First-principles data

Crystal	Symmetry	System	Method	Remark	Result
o-HfO2	Pca21	defect pair of nitrogen at the oxygen position and a hydrogen interstitial, energetically preferred configuration in each charge state	HSE06	not checked against measurements	lowest principal value of the elastic dipole (positive if it expands the crystal) (charge -2, Fermi level at the valence band top) 1.5 eV; middle principal value of the elastic dipole (positive if it expands the crystal) (charge -2, Fermi level at the valence band top) 10.5 eV; highest principal value of the elastic dipole (positive if it expands the crystal) (charge -2, Fermi level at the valence band top) 15.3 eV
InGaZnO4	P2/m	zinc-on-gallium antisite defect, ordered-cation model, ground-state structure for each q	r2SCAN	not checked against measurements	lowest principal value of the elastic dipole (positive if it expands the crystal) (charge -1, Fermi level at the valence band top) -1.0 eV; middle principal value of the elastic dipole (positive if it expands the crystal) (charge -1, Fermi level at the valence band top) 2.4 eV; highest principal value of the elastic dipole (positive if it expands the crystal) (charge -1, Fermi level at the valence band top) 4.7 eV
m-ZrO2	-	native zirconium interstitial, energetically preferred configuration in each charge state	HSE06	the supercell may bias an open shell's anisotropy; not checked against measurements	lowest principal value of the elastic dipole (positive if it expands the crystal) (charge +3, Fermi level at the valence band top) 15.1 eV; middle principal value of the elastic dipole (positive if it expands the crystal) (charge +3, Fermi level at the valence band top) 28.1 eV; highest principal value of the elastic dipole (positive if it expands the crystal) (charge +3, Fermi level at the valence band top) 30.1 eV
ordered Hf0.5Zr0.5O2	Pc	defect pair of nitrogen at the oxygen position and an oxygen vacancy defect, atomically ordered alloy, global-minimum geometry for each charge state q	r2SCAN	the supercell may bias an open shell's anisotropy; not checked against measurements	lowest principal value of the elastic dipole (positive if it expands the crystal) (charge 0) -3.2 eV; middle principal value of the elastic dipole (positive if it expands the crystal) (charge 0) 0.8 eV; highest principal value of the elastic dipole (positive if it expands the crystal) (charge 0) 4.3 eV
rutile GeO2	P42/mnm	W on Ge's site, in its lowest form at each charge	r2SCAN	not checked against measurements	lowest principal value of the elastic dipole (positive if it expands the crystal) (charge +2, Fermi level at the valence band top) 5.1 eV; middle principal value of the elastic dipole (positive if it expands the crystal) (charge +2, Fermi level at the valence band top) 12.4 eV; highest principal value of the elastic dipole (positive if it expands the crystal) (charge +2, Fermi level at the valence band top) 15.7 eV
β-Ga2O3	C2/m	defect pair of zinc at the gallium position and a gallium vacancy defect, in the energetically most favorable arrangement on its migration route	HSE06	the pair may not be bound; a rival form or path lies close; not checked against measurements	lowest principal value of the elastic dipole (positive if it expands the crystal) (charge -4, Fermi level at the valence band top) 2.3 eV; middle principal value of the elastic dipole (positive if it expands the crystal) (charge -4, Fermi level at the valence band top) 12.8 eV; highest principal value of the elastic dipole (positive if it expands the crystal) (charge -4, Fermi level at the valence band top) 15.4 eV
wurtzite GaN	P63mc	interstitial Ni, in the lowest form on its migration path	PBEsol	a rival form or path lies close; the supercell may bias an open shell's anisotropy; not checked against measurements	lowest principal value of the elastic dipole (positive if it expands the crystal) (charge +2, Fermi level at the valence band top) 6.1 eV; middle principal value of the elastic dipole (positive if it expands the crystal) (charge +2, Fermi level at the valence band top) 15.5 eV; highest principal value of the elastic dipole (positive if it expands the crystal) (charge +2, Fermi level at the valence band top) 15.5 eV
alpha-CaF2	-	defect pair of a native fluorine interstitial and a hydrogen interstitial, energetically preferred configuration in each charge state	DD-r²SCAN	the supercell may bias an open shell's anisotropy; not checked against measurements	lowest principal value of the elastic dipole (positive if it expands the crystal) (charge +1, Fermi level at the valence band top) 4.0 eV; middle principal value of the elastic dipole (positive if it expands the crystal) (charge +1, Fermi level at the valence band top) 7.3 eV; highest principal value of the elastic dipole (positive if it expands the crystal) (charge +1, Fermi level at the valence band top) 11.7 eV
α-Al2O3	R-3c	N on O's site next to N on O's site, in its lowest form at each charge	DD-r²SCAN	not checked against measurements	lowest principal value of the elastic dipole (positive if it expands the crystal) (charge 0) -3.3 eV; middle principal value of the elastic dipole (positive if it expands the crystal) (charge 0) 10.5 eV; highest principal value of the elastic dipole (positive if it expands the crystal) (charge 0) 13.2 eV
4H-SiC	-	defect pair of a carbon-on-silicon antisite defect and a hydrogen interstitial, energetically preferred configuration in each charge state	DD-r²SCAN	not checked against measurements	lowest principal value of the elastic dipole (positive if it expands the crystal) (charge 0) -13.0 eV; middle principal value of the elastic dipole (positive if it expands the crystal) (charge 0) -10.8 eV; highest principal value of the elastic dipole (positive if it expands the crystal) (charge 0) 12.1 eV
bixbyite In2O3	Ia-3	interstitial N, in its lowest form at each charge	r2SCAN	not checked against measurements	lowest principal value of the elastic dipole (positive if it expands the crystal) (charge +3, Fermi level at the valence band top) 16.2 eV; middle principal value of the elastic dipole (positive if it expands the crystal) (charge +3, Fermi level at the valence band top) 18.5 eV; highest principal value of the elastic dipole (positive if it expands the crystal) (charge +3, Fermi level at the valence band top) 20.7 eV
anatase (TiO2)	-	germanium at the titanium position, energetically preferred configuration in each charge state	r2SCAN	the supercell may bias an open shell's anisotropy; not checked against measurements	lowest principal value of the elastic dipole (positive if it expands the crystal) (charge +1, Fermi level at the valence band top) -3.7 eV; middle principal value of the elastic dipole (positive if it expands the crystal) (charge +1, Fermi level at the valence band top) -2.0 eV; highest principal value of the elastic dipole (positive if it expands the crystal) (charge +1, Fermi level at the valence band top) -0.3 eV
C	Fd-3m	defect pair of the vacancy and a hydrogen interstitial, energetically preferred configuration in each charge state	HSE06	-	lowest principal value of the elastic dipole (positive if it expands the crystal) (charge -1, Fermi level at the valence band top) 3.1 eV; middle principal value of the elastic dipole (positive if it expands the crystal) (charge -1, Fermi level at the valence band top) 3.1 eV; highest principal value of the elastic dipole (positive if it expands the crystal) (charge -1, Fermi level at the valence band top) 12.1 eV
TiN	-	boron interstitial, in the energetically most favorable arrangement on its migration route	RPBE	a rival form or path lies close; not checked against measurements	lowest principal value of the elastic dipole (positive if it expands the crystal) 10.9 eV; middle principal value of the elastic dipole (positive if it expands the crystal) 10.9 eV; highest principal value of the elastic dipole (positive if it expands the crystal) 25.3 eV
WC-type TaN	-	cadmium at the tantalum position	PBEsol	not checked against measurements	lowest principal value of the elastic dipole (positive if it expands the crystal) 2.1 eV; middle principal value of the elastic dipole (positive if it expands the crystal) 10.3 eV; highest principal value of the elastic dipole (positive if it expands the crystal) 10.3 eV
β-Si3N4	P63/m	defect pair of a silicon-on-nitrogen antisite defect and an oxygen interstitial, energetically preferred configuration in each charge state	DD-r²SCAN	not checked against measurements	lowest principal value of the elastic dipole (positive if it expands the crystal) (charge -3, Fermi level at the valence band top) -3.5 eV; middle principal value of the elastic dipole (positive if it expands the crystal) (charge -3, Fermi level at the valence band top) 25.9 eV; highest principal value of the elastic dipole (positive if it expands the crystal) (charge -3, Fermi level at the valence band top) 30.3 eV
hexagonal La2O3	P-3m1	nitrogen at the oxygen position, energetically preferred configuration in each charge state	DD-r²SCAN	the supercell may bias an open shell's anisotropy; not checked against measurements	lowest principal value of the elastic dipole (positive if it expands the crystal) (charge 0) 2.5 eV; middle principal value of the elastic dipole (positive if it expands the crystal) (charge 0) 3.1 eV; highest principal value of the elastic dipole (positive if it expands the crystal) (charge 0) 3.1 eV
wurtzite AlN	P63mc	Sc on Al's site next to a vacancy of Al, in the lowest form on its migration path	HSE06	a rival form or path lies close; not checked against measurements	lowest principal value of the elastic dipole (positive if it expands the crystal) (charge -3, Fermi level at the valence band top) -14.6 eV; middle principal value of the elastic dipole (positive if it expands the crystal) (charge -3, Fermi level at the valence band top) 33.6 eV; highest principal value of the elastic dipole (positive if it expands the crystal) (charge -3, Fermi level at the valence band top) 36.0 eV
InP	-	defect pair of a hydrogen interstitial and a hydrogen interstitial, energetically preferred configuration in each charge state	DD-r²SCAN	the pair may not be bound	lowest principal value of the elastic dipole (positive if it expands the crystal) (charge +2, Fermi level at the valence band top) 10.4 eV; middle principal value of the elastic dipole (positive if it expands the crystal) (charge +2, Fermi level at the valence band top) 12.3 eV; highest principal value of the elastic dipole (positive if it expands the crystal) (charge +2, Fermi level at the valence band top) 15.4 eV
Si	-	defect pair of a substitutional gallium dopant and a manganese interstitial, energetically preferred configuration in each charge state	r2SCAN	-	lowest principal value of the elastic dipole (positive if it expands the crystal) (charge +1, Fermi level at the valence band top) 6.1 eV; middle principal value of the elastic dipole (positive if it expands the crystal) (charge +1, Fermi level at the valence band top) 6.1 eV; highest principal value of the elastic dipole (positive if it expands the crystal) (charge +1, Fermi level at the valence band top) 7.3 eV
α-quartz SiO2	P3221	defect pair of carbon at the silicon position and a native oxygen interstitial, energetically preferred configuration in each charge state	r2SCAN	not checked against measurements	lowest principal value of the elastic dipole (positive if it expands the crystal) (charge 0) -8.4 eV; middle principal value of the elastic dipole (positive if it expands the crystal) (charge 0) -5.0 eV; highest principal value of the elastic dipole (positive if it expands the crystal) (charge 0) 10.2 eV
L12 Al3Sc	-	indium at the aluminum position	RPBE	not checked against measurements	lowest principal value of the elastic dipole (positive if it expands the crystal) 3.5 eV; middle principal value of the elastic dipole (positive if it expands the crystal) 4.3 eV; highest principal value of the elastic dipole (positive if it expands the crystal) 4.3 eV
fluorite-type CoSi2	Fm-3m	scandium at the cobalt position	RPBE	not checked against measurements	lowest principal value of the elastic dipole (positive if it expands the crystal) 4.0 eV; middle principal value of the elastic dipole (positive if it expands the crystal) 23.9 eV; highest principal value of the elastic dipole (positive if it expands the crystal) 23.9 eV
zincblende Si0.5Ge0.5	-	defect pair of a germanium vacancy defect and a fluorine interstitial, atomically ordered alloy, global-minimum geometry for each charge state q	r2SCAN	not checked against measurements	lowest principal value of the elastic dipole (positive if it expands the crystal) (charge -2, Fermi level at the valence band top) -7.6 eV; middle principal value of the elastic dipole (positive if it expands the crystal) (charge -2, Fermi level at the valence band top) -0.8 eV; highest principal value of the elastic dipole (positive if it expands the crystal) (charge -2, Fermi level at the valence band top) 4.1 eV